Calculated properties

excess Cu atom in non-crystalline CaMgSi2O6, net charge +1, mean of the cells; r²SCAN (remark: not checked against measurements; a learned potential made the glass); barrier to migrate 10 Å from its lowest site: 1.50 eV